LaPdAgAl2 (space group P4/nmm); r2SCAN; permittivity at 633 nm (ε1) -6.4; permittivity at 633 nm (ε2) 12